hydroxylated α-Al2O3(0001) with a bridging OH density of 15.3 nm⁻², band of the Al-O stretch of OH bonded to two Al (mixed with the Al-O stretch of OH bonded to two Al and Ti; the lower in wavenumber of 2 such; one mode per cell) at the reacting site after the step O-SiMe3* + TiCl4 → O-TiCl3* + SiMe3Cl (earlier: SiMe3(NMe2) binds at O-H and loses NMe2 as HNMe2), 1.4 nm² cell
functional: r2SCAN+rVV10
remark: the product may have lower forms; less sure, as it couples to atoms that were held
share of the named motion in the band: 41 %

Al3Zr (I4/mmm), freestanding [110]-oriented nanowire, 1.36 nm in diameter,, D023 structure, 48 atoms per repeat, as Al36Zr12
functional: PBEsol on rescaled r2SCAN geometries
remark: functionals differ widely on its moments; its moments gain little, and may vanish with more k-points
largest atomic magnetic moment: 0.00 μB

hydrogen atom on Ru/Si-terminated RuSi(110) with the CsCl structure, precovered with Cl at 7.2 per nm², 0.97 nm² cell
functional: optB88-vdW//rev-vdW-DF2
remark: the same calculation in rev-vdW-DF2 missed its lab check on clean surfaces
formation energy (against H2(g)): 0.01 eV
change in adsorption energy from the clean surface (positive if weaker): 0.20 eV

second intermediate in the aqueous cleavage of the Si-N bond of SiCl(OH)2-NHSiH3 (a cluster model of nitride with leftover Cl) by F⁻, 3 further explicit waters, etchant at 1 mol/L, associative path; at this point: adduct
functional: ωB97M-V/SMD//B3LYP-D4
Si-N Wiberg bond order (bond to the leaving group): 0.48
intrinsic atomic orbital charge on the central Si: 1.80 e
intrinsic atomic orbital charge on the leaving N: -0.97 e
Si-F Wiberg bond order (new bond): 0.58

transition state of the gas-phase protolysis Al(CH3CH(CH3)O)(CH3)2 + HBr → Al(CH3CH(CH3)O)(CH3)Br + CH4, singlet path
functional: ωB97X-D3(BJ)
H-C distance (forming bond): 1.69 Å
H-C Mayer bond order (forming bond): 0.19

monoclinic HfO2, (Ti_Hf + Sn_Hf) complex, charge +1, spin 1/2, about C1 symmetry, nucleus: O with 1 Sn at 2.03 Å and 2 Hf at 2.07 to 2.18 Å, 2.8 Å from the atom with the most spin
functional: HSE
isotropic ¹⁷O hyperfine coupling a: -3.67 MHz
axial ¹⁷O hyperfine coupling b (A∥ = a + 2b): -4.71 MHz
quadrupole coupling eQVzz/h of ¹⁷O: -4.23 MHz
field-gradient asymmetry η: 0.49
net spin on the atom (in its Voronoi cell): 0.024 electrons
net s spin on the atom (in its PAW sphere): 0.001 electrons

zinc-blende InP, (Sn_In + C_P) complex, charge 0
functional: r²SCAN
Bader charge of In (mean over 3 atoms 2.8 Å from the defect's centre): 0.90 e
Bader charge of P (mean over 3 atoms 3.2 Å from the defect's centre): -0.84 e
Bader charge of P (mean over 6 atoms 4.3 Å from the defect's centre): -0.83 e
Bader charge of P (mean over 2 atoms 5.1 Å from the defect's centre): -0.83 e
Bader charge of In (mean over 3 atoms 5.3 Å from the defect's centre): 0.83 e
Bader charge of In (mean over 2 atoms 5.9 Å from the defect's centre): 0.82 e

reaction Ti(N(CH3)2)2Cl2* + H* → Ti(N(CH3)2)2Cl* + HCl* on Si-terminated C49-TiSi2(021) (axes a < c < b)
functional: r2SCAN+rVV10//rev-vdW-DF2
remark: this method puts whole depositions too far uphill
reaction energy (each species adsorbed separately): 1.40 eV

4H-SiC (P6_3mc), (B_Si + B_C) complex, 4H polytype, charge 0, on the C site with 4 Si at 1.89 Å and the Si site with 4 C at 1.89 to 1.90 Å, atom: B with 3 C at 1.64 to 1.65 Å, part of the defect
functional: PBEsol ΔSCF on r2SCAN geometries
remark: such values missed their lab check, which had only other elements
core-level B 1s binding-energy shift (relative to B on Si's site at charge -1): 0.74 eV

Ge–O bond scission in Ge(OH)3-OGe(OH)3, a molecular model of GeO2, via acidic hydrolysis with H3O⁺ in water, 6 further explicit waters, etchant at 1 mol/L, associative path
functional: ωB97M-V/C-PCM//B3LYP-D4
remark: this method missed its lab check; the change with temperature is unreliable; probably too high, as the hydronium must stay beside the bond
log10 of the Eyring rate per bond in s⁻¹ (80 °C, 1 mol/L of etchant): 2.9
log10 of the Eyring rate per bond in s⁻¹ (160 °C, 1 mol/L of etchant): 2.5

thermal ALD process for MoSi2 with a Mo(CO)6 dose, then a SiH3Cl dose, on Mo/Si-terminated tetragonal MoSi2(110), doses: 10 Pa for 2 s then 100 Pa for 10 s, with 5 s purges
functional: a mean-field microkinetic model on RPBE//rev-vdW-DF2 (worse than guessing on published processes)
remark: this model missed its lab check; growth from the precursor alone may be false; the model has no sink for the precursor's carbon, so any that stays limits growth; some by-products' volatility is assumed; no growth of MoSi2; that may be false, as this functional puts deposition too far uphill
net Mo growth per cycle (400 °C): 0.00 atoms/nm²
net Si growth per cycle (400 °C): 0.00 atoms/nm²

clean Co(0001) surface, N atom (in CH3N; bonded to C, and to 3 Co of the surface) of the adsorbed product of the step NMe2* → NMe* + CH3* (earlier: NMe2 is adsorbed alone), coverage 1.19 per nm²
functional: r2SCAN+rVV10
remark: the product may have lower forms
bond length N-C: 1.45 Å
shortest bond length N-Co (to the surface): 1.87 Å
longest bond length N-Co (to the surface): 1.89 Å
height above the adsorbate-free surface's top heavy atom: 1.3 Å